Crystal & Method & Remark & Result \\
\hline
OH substituting for S in freestanding monolayer 2H-MoS2 & HSE06 hybrid DFT & not checked against measurements & formation energy when neutral (from O2 gas, H2 gas and α-S) -0.16 eV \\
substitutional defect Bi_Se in an unsupported 1T-PtSe2 sheet one monolayer thick & r2SCAN+rVV10 & a lower bound, as the guest's own compounds aren't counted; not checked against measurements & neutral-state formation energy at Pt-rich chemical potentials, with solid bismuth as the Bi source 0.67 eV; neutral-state formation energy at Se-rich chemical potentials, with solid bismuth as the Bi source 1.20 eV \\
substitutional defect P_Se in an unsupported 2H-MoSe2 sheet one monolayer thick & HSE06 hybrid DFT & a lower bound, as the guest's own compounds aren't counted; not checked against measurements & E_f (q = 0), Mo-rich, μ_P from black P 0.40 eV; E_f (q = 0), Se-rich, μ_P from black P 1.56 eV \\
substitutional defect N_Te in an unsupported 2H-MoTe2 sheet one monolayer thick & HSE06 hybrid DFT & not checked against measurements & E^f[D^0] with N2 gas and solid Te as reservoirs 1.27 eV \\